rev-vdW-DF2+SOC predicts that tetragonal MnLaNP (P4/nmm, #129) (AFM, alternating (110) planes) has a density of states within about 0.4 eV of the Fermi energy of 0.589 states/eV per atom, a maximum spin magnetic moment on a single atom of 0.502 μB and a maximum on-site orbital magnetic moment (absolute value) of 0.016 μB.
DFT (LDA) gives monoclinic Sn2Cd5S7 (C2/m, #12) (at a pressure of 2 GPa) a density of states within about 0.4 eV of the Fermi energy of 0.115 states/eV per atom.
DFT-PBEsol predicts that monoclinic PdFeZr4P2 (Pm, #6) has a cell volume per atom of 17.0 A^3/atom.
SCAN+rVV10 gives alpha-TeO2 (P4_12_12, #92) ((001) biaxial strain, ε = +2%) a harmonic mean of the directional hole effective masses of 3.532 mₑ, a median photon energy hν for optical transitions of 6.180 eV, an elastic strain energy of 3.074 meV/atom and an average in-plane stress (tensile positive) of 1.974 GPa.